First-principles data

r2SCAN meta-GGA gives Tc2FeP4 (Cm) a magnetic moment of 0.0 μ_B/atom.